DFT results

Formula  Case  Theory  Result
reactant complex of the gas-phase abstraction Pt(CH3)2(cod) + NH2 → Pt(cyclo[CH2CH2CHCHCH2CHCHCH])(CH3)2 + NH3  doublet; cod: 1,5-cyclooctadiene  ωB97X-D3(BJ)  C-H distance (bond that the reaction breaks) 1.10 Å; C-H Mayer bond order (bond that the reaction breaks) 0.92; N-H distance (bond that the reaction forms) 2.56 Å; N-H Mayer bond order (bond that the reaction forms) 0.00
transition state of the gas-phase abstraction Rh(EtCp)(cod) + OH → Rh(cyclo[CH2CH2CHCHCH2CHCHCH])(EtCp) + H2O  doublet path; cod: 1,5-cyclooctadiene  ωB97X-D3(BJ)  C-H distance (breaking bond) 1.34 Å; C-H Mayer bond order (breaking bond) 0.55; O-H distance (forming bond) 1.27 Å; O-H Mayer bond order (forming bond) 0.42
transition state for the oxidative addition reaction MoI4 + CH4 → MoH(CH3)I4 in the gas phase  singlet path  ωB97X-D3(BJ)  C-H distance (breaking bond) 1.68 Å; C-H Mayer bond order (breaking bond) 0.14; Mo-C distance (forming bond) 2.21 Å; Mo-C Mayer bond order (forming bond) 0.91; Mo-H distance (forming bond) 1.61 Å; Mo-H Mayer bond order (forming bond) 0.72
reactant complex of the gas-phase abstraction Rh(Me-amd)(CO)2 + Cl → Rh(CH3NC(CH3)NCH2)(CO)2 + HCl  doublet; Me-amd: N,N'-dimethylacetamidinate  ωB97X-D3(BJ)  C-H distance (bond that the reaction breaks) 1.10 Å; C-H Mayer bond order (bond that the reaction breaks) 0.95; Cl-H distance (bond that the reaction forms) 3.09 Å; Cl-H Mayer bond order (bond that the reaction forms) 0.00